r2SCAN meta-GGA predicts that Zr₃Sc₂N₆ in C2/m has a calculated band gap of 0.87 eV.
r2SCAN meta-GGA gives LaPt2Ge2 in I4/mmm an E_form of -0.93 eV per atom.
r2SCAN+U predicts that TlCr2F6 in C2 has a net magnetic moment μ of 0.00 μ_B/atom.
r2SCAN+rVV10 gives Rh₂Al₄Cs₃F₂₁ in Cmcm a net magnetic moment μ of 0.00 μ_B/atom.
r2SCAN+rVV10 predicts that InGeTe3 in R-3 has a theoretical density of 5.95 g/cm³, a decomposition energy ΔE_d (compound minus competing phases) of -28 meV/atom and an E_coh of 3.11 eV per atom.
r2SCAN+D3 gives Cd₂(OH)₄·3H₂O in C2 a theoretical density of 3.53 g/cm³ and a decomposition energy ΔE_d (compound minus competing phases) of 13 meV/atom.
r2SCAN+U+rVV10 predicts that tetragonal spinel Mn₂CdO₄ has a calculated direct band gap of 1.54 eV.
r2SCAN meta-GGA gives MgTiVO4 in P4122 a maximum atomic magnetic moment μ_max of 1.89 μ_B, a saturation magnetization of 0.00 T and a ferromagnetic stabilization energy relative to the lowest competing magnetic order of -122 meV per magnetic atom.